Calculated properties

With HSE06 hybrid DFT, we obtain for Na2BaIrO4 (I-4m2) an average volume per atom of 15.6 Å³ per atom.
Calculations on ZrSc2Pt3Hg3 (Amm2) (using the ZrSc2Pt3Zn3 cell parameters) with HSE06 hybrid DFT yield an electronic density of states near the Fermi level (within about 0.2 eV) of 0.555 states/eV per atom.
Calculations on TiNb3B4 (Pmm2) with HSE06 hybrid DFT yield an electronic density of states near the Fermi level (within about 0.2 eV) of 0.211 states/eV per atom.
With r2SCAN meta-GGA, we obtain for ordered In0.8Ga0.2N (I-4) ((001) biaxial strain, ε = -1.2%) a strain perpendicular to the (001) plane of 1.508 %.
Calculations on NbGeAs (P4/nmm) with DFT (PBEsol) yield a K0 of 155 GPa.
Calculations on La2GaTe (P4/mmm) with r²SCAN+D4 yield a theoretical band gap of 0.00 eV.
With DFT-LDA, we obtain for NaRhS2 (R-3m) an enthalpy of formation of -1.05 eV/atom.
With DFT (PBEsol), we obtain for ZnIn2SnAs4 (I-42m) a K0 of 58 GPa.